Computed values

At the PET-OMAD-S (machine-learned potential) level, tetragonal Zn₄Ag₄Bi₃Sb [#107] (remark: without LO-TO splitting) shows a highest Γ-point phonon frequency of 155 1/cm.
According to PBEsol, tetragonal Fe₂ZnSi [#123] (+4.5% strain along [001], no Poisson relaxation) has a M_orb for the most magnetic atomic species of 0.034 μB, an elastic strain energy of 16.39 meV/atom and an applied uniaxial stress (σ > 0 for tension) of 10.23 GPa.